{"compound": "gaseous AlF(NH2)2⁻", "system": "doublet, anion of: diamidofluoroaluminium", "method": "ωB97X-D3(BJ)", "remark": "the ion is at best metastable", "ZPE [eV]": 1.410, "ω_min (harmonic) [cm⁻¹]": 100, "highest vibrational frequency in the harmonic approximation [cm⁻¹]": 3642}
{"compound": "free-standing (100) slab of tetragonal (P42/nmc) HfO2 with 8 cation layers", "system": "hkl in the 3.6 × 3.6 × 5.2 Å cell setting, 2×1 surface supercell, pristine surfaces", "method": "r²SCAN+rVV10", "remark": "not checked against measurements; the film left that phase as it relaxed, and what it became depends on the search; the k-mesh can miss a band edge", "ionization energy averaged over both surfaces [eV]": 5.95, "EA (average of both surfaces) [eV]": 1.68, "calculated band gap (counting any surface states) [eV]": 4.26}
{"compound": "near-interface Si dangling bond with three Si neighbours in Hf0.5Zr0.5O2/SiO2/Si(001)", "system": "depth 0.6 Å in the Si, upper (001) face against SiO2, interface 1", "method": "TASK", "remark": "one site in one model; the same calculation in HSE06 failed its lab check", "defect effective U parameter centered on charge state 0 [eV]": 0.84}
{"compound": "clean (110) facet of Mo", "system": "MoCl5 adsorbed on a full inhibitor layer of hexanethiol (bound by HexSH → C6H13* + S* + ½ H2; 2.6 per nm²), less one molecule per cell,, 1.54 nm² supercell", "method": "transition-state theory on r²SCAN+rVV10", "remark": "not checked against measurements; with estimated vibrations", "Arrhenius E_a for molecular desorption at 400 °C [eV]": 6.17, "log10 of the prefactor of molecular desorption in s⁻¹ at 400 °C": 18.1, "common logarithm of k_des in s⁻¹ for the molecularly adsorbed species leaving intact at 250 °C": -41.5, "common logarithm of k_des in s⁻¹ for the molecularly adsorbed species leaving intact at 400 °C": -28.2, "common logarithm of k_des in s⁻¹ for the molecularly adsorbed species leaving intact at 550 °C": -19.8}
{"compound": "Ti substituting for Si at the coincidence interface of C54 TiSi2(001) with two sheets of graphene", "system": "one antisite atom per 0.59 nm², matched at 1:4 surface cells, rotated by 0.1°, graphene strained by -2.8% and -3.4%, with a the shortest axis and c the longest", "method": "r²SCAN+rVV10", "remark": "the same calculation in r2SCAN missed its lab check; an idealized interface, with no sites tried inside the graphene", "work-of-separation change per antisite atom, Rice–Wang, TiSi2 fracture surface (embrittling if negative) [eV]": -0.13, "ΔW_sep/A, antisite atom on the TiSi2 fracture surface [J m⁻²]": -0.04}
{"compound": "gas-phase ion-pair formation e⁻ + SiCl3(acac) → SiCl2(acac)⁺ + Cl⁻ + e⁻", "system": "acac: acetylacetonato", "method": "PBE0-D3(BJ)//ωB97X-D3(BJ)", "remark": "not checked against measurements", "0 K thermochemical limit for the reaction [eV]": 5.39}
{"compound": "ring fragment cyclo[CH(Si)CHCHCHCH] adsorbed on the Si-terminated TaSi2(10-12) facet", "method": "rev-vdW-DF2", "net QTAIM charge on the adsorbate [e]": -1.09, "adsorbate-induced work function change, one adsorbate per 1.53 nm² [eV]": -0.46, "highest harmonic vibrational frequency of the adsorbate [cm⁻¹]": 3102}
{"compound": "gaseous AsH2(SiMe3)", "system": "name: (trimethylsilyl)arsine", "method": "ωB97X-D3(BJ)", "Hirshfeld atomic charge of As [e]": -0.04, "Hirshfeld charge of each terminal hydrogen attached directly to the central arsenic [e]": -0.02, "Hirshfeld charge on the trimethylsilyl ligand [e]": 0.07}
{"compound": "carbon-depositing step CCHCH(C)O* → CCHCHO* + C* on the (111) face of iridium", "method": "harmonic transition-state theory on RPBE//rev-vdW-DF2", "log10 k_f(200 °C) in s⁻¹": 7.6, "log10 k_f(300 °C) in s⁻¹": 8.6, "log10 k_f(400 °C) in s⁻¹": 9.3, "log₁₀(k_−1/s⁻¹), reverse step, per site with θ = 1 for each reacting adsorbate, T = 300 °C": 0.4}
{"compound": "the reaction CH2CNH* → CH2CN* + H* on Si-terminated CoSi2(111)", "method": "r²SCAN+rVV10//rev-vdW-DF2", "remark": "not checked against measurements", "surface reaction energy ΔE, each adsorbate in its own cell [eV]": 0.51}
{"compound": "RhAl", "space_group": "Pm-3m", "system": "antiphase boundary on (110), with a shift of 1/2[1-11], after sliding sideways from the ideal structure, under 3% tensile strain along the plane's normal, counting the work against that constant stress", "method": "r²SCAN", "remark": "this method missed its lab check", "planar fault energy [mJ/m²]": 534}
{"compound": "single Ru adatom at a close-packed step of fcc Co(100)", "method": "RPBE", "remark": "the same calculation in r2SCAN+rVV10 missed its lab check on metal adatoms; the adatom is metastable, as it's lower once it enters or rearranges the surface", "energy change on adsorbing a free atom at the step's foot (negative if bound) [eV]": -4.998}
{"compound": "5-fold site on the GaF3(01-12) surface", "system": "reaction Ga* + 3 F* + 3 Si(CH3)3(OCH3)(g) → Ga vacancy + Ga(OCH3)3(g) + 3 SiF(CH3)3(g) at a top Ga atom (originally bonded to 5 F), 2.01 nm² surface cell", "method": "RPBE//r²SCAN+rVV10", "remark": "r2SCAN+rVV10 missed its lab check on which materials etch", "total reaction energy per atom removed [eV]": 1.42}
{"compound": "low quartz (SiO2)", "system": "Se dopant on an O site, N↑ − N↓ equivalent to 1 μB at q = -1 and 0 μB at q = -2, higher-lying local minimum at q = -1", "method": "HISS", "remark": "one charge is never the lowest (negative U); such values missed their lab check", "Franck–Condon relaxation energy in charge state -1 after a vertical transition from charge state -2 [eV]": 1.04, "S (q = -1, from the q = -2 geometry)": 37, "effective phonon energy at charge -1, -1/-2 configuration coordinate [meV]": 20, "Franck–Condon relaxation energy in charge state -2 after a vertical transition from charge state -1 [eV]": 1.10, "S (q = -2, from the q = -1 geometry)": 39, "effective phonon energy at charge -2, -1/-2 configuration coordinate [meV]": 21}
{"compound": "a-InGaZnO (In:Ga:Zn = 1:1:2)", "system": "O atom (neighbours Zn at 1.92 Å (which has 4 O), Zn at 1.97 Å (6 O), In at 2.12 Å (5 O), Ga at 2.17 Å (6 O); 2.95 Å from the defect) at an O vacancy (charge 0; the missing O was bonded to 1 In, 1 Ga and 2 Zn; nearest metals Zn at 1.8 Å, Ga at 2.1 Å, In at 2.5 Å, Zn at 2.6 Å and Zn at 2.9 Å)", "method": "r²SCAN with half a core hole", "remark": "such values missed their lab check; a learned potential made the glass", "shift in the O K-edge absorption threshold with respect to the same atom without the defect [eV]": -0.91, "defect-induced shift of the same atom's O K-edge absorption centroid [eV]": -0.06}
{"compound": "thermal-mode ALD of CoSi, step 1 CoH(PF3)4, step 2 Si2H6, on the CoSi(100) growth surface with both Co and Si in the terminating layer", "system": "doses: 10 Pa for 2 s then 100 Pa for 10 s, with 5 s purges", "method": "a mean-field microkinetic model on rev-vdW-DF2 (worse than guessing on published processes)", "remark": "this model missed its lab check; growth from the precursor alone may be false; no growth of CoSi, with solid SiP favoured; that may be false, as this functional puts deposition too far uphill", "net Co gain per ALD cycle at a substrate temperature of 100 °C [atoms/nm²]": 0.00, "net Si gain per ALD cycle at a substrate temperature of 100 °C [atoms/nm²]": 0.00, "net Co gain per ALD cycle at a substrate temperature of 200 °C [atoms/nm²]": 0.00, "net Si gain per ALD cycle at a substrate temperature of 200 °C [atoms/nm²]": 0.00}
{"compound": "gas-phase dissociative ionization e⁻ + PdCp(OH) → Pd(OH)⁺ + Cp + 2 e⁻", "method": "PBE0-D3(BJ)//ωB97X-D3(BJ)", "remark": "not checked against measurements; a ground state's spin is unsure", "0 K thermochemical limit for the reaction [eV]": 11.11}
{"compound": "the gas-phase ion-pair formation e⁻ + AlFI2 → AlI2⁺ + F⁻ + e⁻", "method": "ωB97M-V//ωB97X-D3(BJ)", "remark": "not checked against measurements", "0 K thermochemical limit for the reaction [eV]": 10.27}
{"compound": "non-crystalline Ga2O3", "system": "O atom (bonded to 3 Ga; 3.12 Å from the defect) at an O vacancy (charge +2; the missing O was bonded to 3 Ga; nearest metals Ga at 2.4 Å, Ga at 2.4 Å, Ga at 3.0 Å, Ga at 3.2 Å and Ga at 3.5 Å)", "method": "LAK on r²SCAN geometries", "remark": "such values missed their lab check; a learned potential made the glass; includes a lasting rearrangement of the glass", "C_Q(¹⁷O) [MHz]": 3.48}
{"compound": "amorphous In-Zn-O with In:Zn = 1:3", "system": "O atom (bonded to 4 Zn; 3.13 Å from the defect) at interstitial H (charge -1; as a hydroxyl; nearest metals Zn at 2.3 Å, Zn at 2.4 Å, Zn at 2.5 Å, Zn at 2.7 Å and Zn at 2.9 Å)", "method": "LAK on r²SCAN geometries", "remark": "such values missed their lab check; a learned potential made the glass; it may ionize in a larger cell; metals trap two of the electrons, and in HSE06 such forms are almost never as stable as charge +1; includes a lasting rearrangement of the glass", "C_Q(¹⁷O) [MHz]": 0.95}
{"compound": "bare Si(100), with buckled dimers (p(2×2))", "system": "band of the rock of CH3 bonded to Si (the highest in wavenumber of 3 such; 3 modes per cell) at the reacting site after the step SiMe3Cl → SiMe3* + Cl*, 1.2 nm² cell", "method": "rev-vdW-DF2", "remark": "the product may have lower forms", "intensity-weighted harmonic frequency ΣI_iω_i/ΣI_i [cm⁻¹]": 830}
{"compound": "bare TiN(100) surface relative to an amorphous Si3N4 surface with NH2 and NH densities of 4.3 and 4.3 nm⁻²", "system": "initial uptake of tricarbonyl(2,3-dimethylbutadiene)ruthenium after the inhibitor bis(dimethylamino)dimethylsilane (100 Pa; a layer with a one-molecule gap in each cell wherever it stays), at 10 Pa precursor", "method": "transition-state theory on optB88-vdW//r²SCAN+rVV10 (no better than guessing on published processes)", "remark": "r2SCAN+rVV10 missed its lab check on sticking probabilities; first steps on ideal surfaces, not a film's selectivity; one patch of a glass that a learned potential made; the slab has a lower form; this approach missed its lab check on selectivity; uptake on TiN(100) is rough", "log₁₀ of the uptake-rate ratio of TiN(100) to Si3N4 at 250 °C": -8.6, "log₁₀ of the uptake-rate ratio of TiN(100) to Si3N4 at 350 °C": 10.6}
{"compound": "w-Al0.67Sc0.33N:Y with Y at 8.33% of cation sites", "system": "film orientation (0001), -1% biaxial strain, single quasi-random Al28Sc16Y4N48 supercell, mono-domain", "method": "r²SCAN+rVV10", "remark": "not checked against measurements", "elastic stiffness coefficient c11 (Voigt notation) [GPa]": 282, "elastic stiffness coefficient c12 (Voigt notation) [GPa]": 153, "elastic stiffness coefficient c13 (Voigt notation) [GPa]": 133, "elastic stiffness coefficient c33 (Voigt notation) [GPa]": 216, "elastic stiffness coefficient c44 (Voigt notation) [GPa]": 88}
{"compound": "rutile TiO2", "system": "(111) layer at 50% of the full epitaxial strain imposed by RuO2, C2/m symmetry, ideal rutile setting with a ≤ b, single-domain response at constant strain and 0 K", "method": "LDA", "remark": "the same calculation in r2SCAN+rVV10 missed its lab check; its symmetry isn't settled; undoped rutile TiO2 comes out much too soft", "out-of-plane dielectric constant between fields of ±1 MV/cm": 245, "out-of-plane induced polarization at 1 MV/cm [μC/cm2]": 21.59, "stored energy density U (E = 1 MV/cm, out of plane) [J/cm³]": 8.92}